perovskite BaTiO3 with 2 Al for Ti and 1 O vacancy in 8 formula units, lowest arrangement found, stress-free, space group P4mm, pseudocubic axes a ≤ b ≤ c, single domain at 0 K and fixed strain | LDA (remark: the same calculation in r2SCAN+rVV10 missed its lab check; the cell is polar, so this may be a frozen ferroelectric's response) | isotropic average of the static dielectric tensor 73.0 | static dielectric constant along a 92.5 | total (electronic + ionic) dielectric constant along b 92.5 | static permittivity εc 33.8
bond scission in a free Ge(OH)4 molecule to form Ge(OH)3 and OH | B2GP-PLYP-D3(BJ)//ωB97X-D3(BJ) (remark: not checked against measurements) | bond dissociation energy (BDE) at 0 K 4.47 eV
OH-terminated α-cristobalite SiO2(101) bearing 4.9 single Si–OH groups per square nanometer, C atom (bonded to H, O and 2 C; one of 4 alike) of intact adsorbed Hf(OiPr)4, surface coverage 0.61 nm⁻² | r2SCAN on r2SCAN+rVV10 geometries (remark: at best metastable, as a reacted form is lower) | Bader atomic charge q(C) in the electronic ground state 0.62 e | Q_Bader of C (final state, incl. core-hole charge) -0.54 e | number of electrons gained by the adsorbate on core-hole formation from Bader analysis, which overestimates the charge transfer 0.06 | spread of initial-state C 1s binding-energy shifts over like sites (maximum minus minimum) 0.10 eV
N(CH3)2 on the Si/Ti-terminated C54 TiSi2(131) surface (a < b < c setting) | RPBE//rev-vdW-DF2 (remark: the same calculation in rev-vdW-DF2 missed its lab check) | reaction energy to form it from the gases CH4, NH3 and H2 1.68 eV
PtAl2 (platinum dialuminide) (Fm-3m), H interstitial (H_i), at 1 bar H2, assuming no compound formation | RPBE on rescaled r2SCAN geometries (remark: not checked against measurements) | base-10 logarithm of the solid solubility of hydrogen at 100 °C in atoms per matrix atom -13.0 | base-10 logarithm of the solid solubility of hydrogen at 400 °C in atoms per matrix atom -8.4 | base-10 logarithm of the solid solubility of hydrogen at 800 °C in atoms per matrix atom -6.2
the gas-phase ligand exchange IrF6 + Al(CH3)2Cl → IrClF5 + Al(CH3)2F | PBE0-D3(BJ)//ωB97X-D3(BJ) (remark: not checked against measurements; the saddle lies below the separated products; strong spin-orbit coupling is left out) | H(TS) − H(separated reactants) at 298 K on the quartet path -62.3 kJ/mol
TiAlN2 (I4_1/amd), Si diffusion via vacancies, ordered alloy, substitutional on the N site, paired with a N vacancy | r2SCAN | Bader atomic charge of silicon in the transition-state configuration -0.66 e | μ(Si) at the transition state 0.0 μB | V_rel (saddle point) 19.2 Å3 | d_min(Si-N) at the TS 1.70 angstrom
MoOCl3* + H* → MoOCl2* + HCl* on Mo(110) | RPBE//rev-vdW-DF2 (remark: this method puts whole depositions too far uphill) | ΔE_rxn (species adsorbed separately) 1.71 eV